DFT results

* ordered Ba0.5Sr0.5Al2S2Se2 (space group C222, #21): PBEsol+D3(BJ) alloy formation enthalpy from the Cccm parent compounds BaAl2S2Se2 and SrAl2S2Se2 3.085 meV/atom